| formula | space group | system | theory | remark | result |
|---|---|---|---|---|---|
| Cd4BeS5 | I-4m2, No. 119 | - | B1WC | - | calculated energy band gap 2.3 eV |
| RuPtRhAl3 | Amm2 | - | BEEF-vdW | - | atomic volume 15 Å^3/atom |
| V2ZnCu | P4mm | on the lattice of V2AuCu | GGA-PBEsol | - | ρλ perpendicular to the c-axis 6.009 10⁻¹⁶ Ω m²; ρ × λ parallel to the c axis 18.28 10⁻¹⁶ Ω m² |
| Fe2CdSiP | I4mm, No. 107 | - | RPA@r2SCAN | - | formation energy -0.2 eV atom⁻¹ |
| Al3P2As | Imm2, No. 44 | under biaxial strain of -1.6% in the (001) plane | r²SCAN | - | strain energy 4.699 meV/atom; mean in-plane stress σ∥ (positive = tensile) -2.245 GPa |
| Ca4Na4As3P | P-43m, No. 215 | - | HLE16 | - | average high-frequency dielectric constant 5.146; directionally averaged long-wavelength refractive index 2.269; birefringence Δn (ne − no) 0.000 |
| CdPtAl5 | P4/mmm | - | MACE-MPA-0 (machine-learned potential) | - | atomic volume 18 Å^3/atom |
| AgRbF2 | R-3m, No. 166 | - | PET-MAD-S 1.6+D3(BJ) (machine-learned potential) | - | atomic volume 24 Å^3/atom |
| AlIr2Ti | Fm-3m, No. 225 | - | mBEEF | - | density of electronic states g(E) within roughly 0.2 eV on either side of the Fermi level 1.141 states/eV per atom; average Fermi velocity 2.174 10⁵ m/s |
| PbGe5 | P63mc | - | r²SCAN | metallic, and in good metals electrons carry most of the heat; the lattice part leaves out scattering by electrons, so may be too high | wavenumber of the lowest-lying optical phonon at the Brillouin zone centre (negative if imaginary) 24.49 cm^-1; Tr(κL)/3 at 300 K 10.03 W m⁻¹ K⁻¹; basal-plane (⊥ c) lattice thermal conductivity at T = 300 K 12.51 W m⁻¹ K⁻¹; lattice thermal conductivity (κxx + κyy + κzz)/3 at 300 K with one isotope per element 10.75 W m⁻¹ K⁻¹ |
| AuRbCsAs | Ama2, No. 40 | - | GGA-PBEsol | doubtful | ε(0) 14 |
| NbSi | Fm-3m, No. 225 | - | sX-LDA | - | density of electronic states g(E) within roughly 0.2 eV on either side of the Fermi level 0.570 states/eV per atom; average Fermi velocity 6.710 10⁵ m/s |
| Ga2LaSi2 | P-3m1, No. 164 | - | HSE | - | atomic volume 22 Å^3/atom |
| Ru2Ca5Sr3N8 | P1, No. 1 | - | SevenNet-0 (machine-learned potential) | doubtful: the cell and its end members may not have kept one structure | ΔE_mix vs. P-1 Ca4RuN4 and P-1 Sr4RuN4 2.411 meV/atom |
| Cd2Br3Cl3 | C2 | - | GGA-PBEsol | - | smallest first-neighbour distance of chlorine 2.398 Å; largest Cl–ligand distance in the first coordination shell 2.493 Å |
| La3SeS2 | P-3m1, No. 164 | at the lattice parameters of Y3SeS2 | HISS | - | calculated energy band gap 0.0 eV |
| YScP2 | P4/mmm | - | r²SCAN | - | S-wave velocity of the polycrystalline material 4.132 km s⁻¹; Debye characteristic temperature from elastic data 493.1 K |
| GeSi3C3Sn | R3m, No. 160 | - | DFT-LDA | - | formation energy 0.4 eV atom⁻¹ |
| TaYAs | I4/mmm, No. 139 | under biaxial strain of +1.5% in the (001) plane | PET-OMAD-S (machine-learned potential) | - | strain energy 6.276 meV/atom; mean in-plane stress σ∥ (positive = tensile) 3.328 GPa |
| SnPb4STe4 | R3m, No. 160 | - | r²SCAN | - | formation energy -0.5 eV atom⁻¹ |
| TiRbKF4Cl2 | Cm, No. 8 | - | GGA-PBEsol | - | S-wave velocity of the polycrystalline material 1.694 km s⁻¹; Debye characteristic temperature from elastic data 206.3 K |
| AlIrMo3Nb3 | R3, No. 146 | - | DFT-LDA | - | atomic volume 16 Å^3/atom |
| GePSe | P-1, No. 2 | - | r2SCAN+D3(BJ) | - | maximum phonon frequency at Γ (simulation cell) 425.1 cm^-1 |
| MoGe | P4/nmm | - | HSE | - | wavenumber of the lowest-lying optical phonon at the Brillouin zone centre (negative if imaginary) 171.5 cm^-1 |